- CaHPZn (P63mc, #186): GGA-PBEsol theoretical minimum direct band gap 1.881 eV
- Zr4Pt2NiPd (P1), P1 order with 67% unlike pairs: HSE theoretical energy band gap 0.0 eV